Computed values

Calculations on the Co-Fe compound Co2Fe (C2/c, no. 15) (uniaxial strain ε = -1.2% along [010]) with SevenNet-0 (machine-learned potential) yield an energy relative to the unstrained cell of 0.586 meV/atom and a uniaxial stress, positive in tension of -1.421 GPa.
Calculations on InAl4Sb5 (I-4m2) (-1.6% biaxial strain in the (001) plane) with LDA yield an energy relative to the unstrained cell of 4.022 meV/atom and a mean in-plane stress, positive in tension of -1.403 GPa.